At the r2SCAN level, the N_Si substitutional defect near the nitrided SiO2/4H-SiC(11-20) interface (site 2.3 Å into 4H-SiC from slab interface 1) (remark: one site in one model; shallow levels aren't counted; includes a wider rearrangement of the stack) shows an equilibrium defect charge at EF − EV = 0, referenced to the 4H-SiC valence band of 1 e and a stable charge state at the CBM of 4H-SiC of 0.00 e.